First-principles data

* TiW2Re2C4 [R-3m], no spin: DFT (r2SCAN) G-modulus 234 GPa, Young's modulus 579 GPa
* intermetallic Co2Ni2Zn [No. 139], double counting: fixed, kelvin: 600: PBEsol+DMFT at 600 K with a fixed double counting, paramagnetic PM-state E_gap (DMFT) 0.0 eV, DMFT quasiparticle mass enhancement m*/mb 2.5, linear specific-heat coefficient γ (DMFT, per f.u.) 77.7 mJ/(mol K²), largest long-time local moment (z component, paramagnetic DMFT) 1.0 μB, largest DMFT instantaneous local moment m_inst along the spin quantisation axis 1.68 μB